DFT results

When an O vacancy with added N near the interface of monoclinic HfO2(001) on amorphous SiO2 (2.5 Å into the monoclinic HfO2 from interface 1) is calculated with TASK (remark: one site in one model; includes a wider rearrangement of the stack; the same calculation in HSE06 missed its lab check), the E_t − E_V (+4/+3, m-HfO2) is 0.40 eV and the E_t − E_V (+3/+2, m-HfO2) is 0.05 eV.